crystal & space group & theory & result \\
\hline
CsLiNpS3 & #63 & r2SCAN+rVV10 & Li–S nearest-neighbor distance 2.39 Å; Np–S nearest-neighbor distance 2.71 Å; Cs–S nearest-neighbor distance 3.53 Å \\
Ni5MnO4(BO3)2 & #26 & r2SCAN+U & B–O nearest-neighbor distance 1.37 Å; Mn–O nearest-neighbor distance 1.92 Å; Ni–O nearest-neighbor distance 1.93 Å \\
Li2NpGeSe4 & #10 & r²SCAN & Np–Se nearest-neighbor distance 2.78 Å; Ge–Se nearest-neighbor distance 2.81 Å; Li–Se nearest-neighbor distance 2.83 Å \\
TmAgSn & P-62m & r²SCAN & Ag–Sn nearest-neighbor distance 2.81 Å; Tm–Sn nearest-neighbor distance 3.10 Å \\